DFT results

Crystal & Symmetry & Case & Method & Remark & Result \\
\hline
porous methylated silica glass (SiCOH) containing two CH3 groups per three Si (modeled by Si$_{27}$C$_{18}$O$_{45}$H$_{54}$) & - & one NO molecule, at one cell's lowest site, centred 2.78 Å from the nearest atom of the undisturbed glass, closest contact O to H 2.70 Å & r2SCAN on r2SCAN+rVV10 geometries & not checked against measurements; the glass is a bond-switching model; the search can miss sites where the gas takes an electron or reacts & E$_{sol}$ (vs. free gas, < 0 if bound) -0.09 eV \\
ZrB2 & P6/mmm & La on Zr's site & r2SCAN & not checked against measurements; may not be converged with the cell's size & solution energy of La relative to bulk La and bulk Zr 4.29 eV \\
an extra Ir atom in amorphous SiOₓ with x = 1.75 & - & charge +3, Fermi level at mid-gap, mean over cells' lowest sites & r2SCAN & not checked against measurements; the glass is a bond-switching model & E$_{sol}$ vs. bulk Ir 8.29 eV; solution energy relative to a free Ir atom 1.19 eV \\
MoP & P-6m2 & interstitial Si & PBEsol on r2SCAN geometries & not checked against measurements & E$_{sol}$(Si) vs. bulk Si 4.64 eV \\
Ni$_3$Si (trinickel silicide) & Pm$\bar{3}$m & Zn$_{\mathrm{i}}$ & RPBE on r2SCAN geometries & not checked against measurements; it pushes an atom of Ni off its site & E$_{sol}$(Zn) vs. bulk Zn 3.42 eV \\
RhAl & Pm-3m & Pt on Al's site & optB86b-vdW on r2SCAN geometries & not checked against measurements & solution energy of Pt relative to bulk Pt and bulk Al 2.11 eV \\
VN (vanadium nitride) & P$\bar{6}$m2 & Fe$_{\mathrm{V}}$, rich limits set by the pure elements or spontaneous vacancies, ignoring other compounds & RPBE on r2SCAN geometries & not checked against measurements & Fe impurity formation energy in the V-rich limit, referenced to bulk Fe 2.66 eV; Fe impurity formation energy in the N-rich limit, referenced to bulk Fe 0.71 eV \\
AuAl$_2$ (purple plague) & Fm$\bar{3}$m & Fe$_{\mathrm{Al}}$ & r2SCAN & not checked against measurements & solution energy of Fe relative to bulk Fe and bulk Al 1.59 eV \\
non-crystalline GeS$_2$ & - & one HF molecule, at one cell's lowest site, centred 2.86 Å from the nearest atom of the undisturbed glass, closest contact H to S 2.09 Å & rev-vdW-DF2 on r2SCAN+rVV10 geometries & not checked against measurements; a learned potential made the glass & E$_{sol}$ (vs. free gas, < 0 if bound) -0.43 eV \\
TiSi2 & Cmcm & interstitial Cr & optB86b-vdW on r2SCAN geometries & not checked against measurements & E$_{sol}$(Cr) vs. bulk Cr 1.83 eV \\
Ta$_2$N (ditantalum nitride) & P$\bar{3}$1m & Sb$_{\mathrm{Ta}}$, rich limits set by the pure elements or spontaneous vacancies, ignoring other compounds & r2SCAN & not checked against measurements & Sb impurity formation energy in the Ta-rich limit, referenced to bulk Sb 4.59 eV; Sb impurity formation energy in the N-rich limit, referenced to bulk Sb 3.05 eV \\
TaB$_2$ (tantalum diboride) & P6/mmm & Sn$_{\mathrm{i}}$ & r2SCAN & not checked against measurements; the ideal crystal is unstable in this method; it pushes an atom of B off its site & E$_{sol}$(Sn) vs. bulk Sn 13.52 eV \\
TiB$_2$ (titanium diboride) & P6/mmm & Be$_{\mathrm{i}}$ & RPBE on r2SCAN geometries & not checked against measurements; may not be converged with the cell's size; it pushes an atom of B off its site & E$_{sol}$(Be) vs. bulk Be 5.87 eV \\
Ta$_2$C (tantalum hemicarbide) & P$\bar{3}$m1 & Pd$_{\mathrm{i}}$ & optB86b-vdW on r2SCAN geometries & not checked against measurements & E$_{sol}$(Pd) vs. bulk Pd 5.44 eV \\
one extra Ag atom in amorphous SiC:H containing 42% H & - & charge -1, Fermi level at mid-gap, mean over cells' lowest sites & DD-PBE0 on r2SCAN geometries & not checked against measurements; the glass is a bond-switching model & solution energy relative to a free Ag atom -0.19 eV \\
NbN (niobium nitride) & P$\bar{6}$m2 & Au$_{\mathrm{Nb}}$ & optB86b-vdW on r2SCAN geometries & not checked against measurements & solution energy of Au relative to bulk Au and bulk Nb 5.40 eV \\
non-crystalline HfO$_2$ & - & one triplet O2 molecule, at one cell's lowest site, centred 1.62 Å from the nearest atom of the undisturbed glass, closest contact O to Hf 2.27 Å & rev-vdW-DF2 on r2SCAN+rVV10 geometries & not checked against measurements; a learned potential made the glass; bonds of the glass change; the search can miss sites where the gas takes an electron or reacts & E$_{sol}$ (vs. free gas, < 0 if bound) 2.03 eV \\
Mo$_2$C (dimolybdenum carbide) & Pbcn & Ag$_{\mathrm{C}}$, rich limits set by the pure elements or spontaneous vacancies, ignoring other compounds & RPBE on r2SCAN geometries & not checked against measurements & Ag impurity formation energy in the Mo-rich limit, referenced to bulk Ag 6.77 eV; Ag impurity formation energy in the C-rich limit, referenced to bulk Ag 7.31 eV \\
Mo & Im-3m & I trapped at a vacancy, I next to 14 Mo, including the vacancy's formation, I taken from I2 gas & PBEsol on rescaled r2SCAN geometries & not checked against measurements & E$_{sol}$ (no ZPE) 2.75 eV; solution energy with zero-point vibrational energy (ZPVE) evaluated at the r2SCAN level 2.77 eV \\
W$_2$C (ditungsten carbide) & P$\bar{3}$1m & N$_{\mathrm{i}}$, most stable site, N taken from NH3 with release of H2 & RPBE on rescaled r2SCAN geometries & not checked against measurements; the lowest interstitial has a host atom off its site, which may take a high barrier to reach; in the undisturbed crystal it would dissolve less, bind to vacancies more strongly and perhaps move faster & E$_{sol}$ (no ZPE) 2.25 eV; solution energy with zero-point vibrational energy (ZPVE) evaluated at the r2SCAN level 1.84 eV \\
single interstitial Be atom in a-Zr$_{41}$Si$_{11}$N$_{48}$ & - & relaxed from the largest voids, mean over sites & r2SCAN & not checked against measurements; a learned potential made the glass; the glass settled further at some sites & E$_{sol}$ vs. bulk Be -0.21 eV \\
tantalum nitride Ta$_4$N$_3$ & I4/mmm & W$_{\mathrm{Ta}}$, vacancy-ordered rock-salt structure, the lowest of the inequivalent sites & RPBE on r2SCAN geometries & not checked against measurements & solution energy of W relative to bulk W and bulk Ta 1.37 eV \\
titanium aluminum nitride TiAlN$_2$ & I4$_1$/amd & C$_{\mathrm{i}}$, most stable site, C takes a site of N and pushes that atom out, C next to 1 N, host N displaced off the lattice sites, C taken from CH4 with release of H2 & r2SCAN & not checked against measurements & E$_{sol}$ (no ZPE) 6.05 eV; heat of solution with zero-point correction 5.54 eV \\
Ti$_3$SiC$_2$ (titanium silicon carbide) & P6$_3$/mmc & Pt$_{\mathrm{C}}$ & PBEsol on r2SCAN geometries & not checked against measurements & Pt impurity formation energy, referenced to bulk Pt and diamond 4.46 eV \\
Ti$_2$N (dititanium nitride) & P4$_2$/mnm & Bi$_{\mathrm{Ti}}$ & optB86b-vdW on r2SCAN geometries & not checked against measurements & solution energy of Bi relative to bulk Bi and bulk Ti 5.34 eV \\
single interstitial Pt atom in a-Al$_2$O$_3$ & - & charge +1, Fermi level at mid-gap, mean over cells' lowest sites & HSE06 on r2SCAN geometries & not checked against measurements; a learned potential made the glass & solution energy relative to a free Pt atom -1.80 eV \\
an extra Ag atom in amorphous Ru46W28N26 & - & relaxed from the largest voids, mean over sites & PBEsol on r2SCAN geometries & not checked against measurements; a learned potential made the glass; the glass settled further at some sites & E$_{sol}$ vs. bulk Ag 1.04 eV \\
NbB$_2$ (niobium diboride) & P6/mmm & O bound to the B vacancy, O next to 1 B, including the vacancy's formation, O taken from O2 gas, removed B referred to the pure element & r2SCAN+rVV10 on rescaled r2SCAN geometries & not checked against measurements; the real crystal is probably full of vacancies, unlike this ideal one & E$_{sol}$ (no ZPE) 0.78 eV; solution energy with zero-point vibrational energy (ZPVE) evaluated at the r2SCAN level 0.82 eV \\
Ru$_2$Al$_3$ intermetallic & I4/mmm & Cu$_{\mathrm{Ru}}$, rich limits set by the pure elements or spontaneous vacancies, ignoring other compounds & PBEsol on r2SCAN geometries & not checked against measurements & Cu impurity formation energy in the Ru-rich limit, referenced to bulk Cu 1.07 eV; Cu impurity formation energy in the Al-rich limit, referenced to bulk Cu -0.61 eV \\
CoAl (cobalt aluminide) & Pm$\bar{3}$m & P bound to the Al vacancy, P next to 8 Co and 6 Al, including the vacancy's formation, P taken from PH3 with release of H2, removed Al referred to the pure element & PBEsol on rescaled r2SCAN geometries & not checked against measurements; run without spin, though r2SCAN would give the crystal moments & E$_{sol}$ (no ZPE) 0.44 eV; solution energy with zero-point vibrational energy (ZPVE) evaluated at the r2SCAN level 0.26 eV \\
single Sr atom inserted into the a-Si:H network at 10 at.% H & - & charge 0, mean over cells' lowest sites & r2SCAN+rVV10 on r2SCAN geometries & not checked against measurements; a learned potential made the glass; the glass settled further in some cells & E$_{sol}$ vs. bulk Sr -2.10 eV; solution energy relative to a free Sr atom -4.07 eV \\
an extra Ni atom in amorphous Ga2O3 & - & charge +2, Fermi level at mid-gap, mean over cells' lowest sites & r2SCAN & not checked against measurements; a learned potential made the glass & E$_{sol}$ vs. bulk Ni -1.19 eV; solution energy relative to a free Ni atom -5.78 eV \\